Calculated properties

pyrite-type RuS₂ (No. 205) by MS2 → formation energy from the elements -0.65 eV/atom [observed: formation enthalpy -47 kcal/mol (298 K)]